r2SCAN predicts that Ta2Ni3Si (P63/mmc) has a mean Bader charge (Ta) of 1.02 e, a mean Bader charge (Ni) of -0.60 e and a mean Bader charge (Si) of -0.25 e.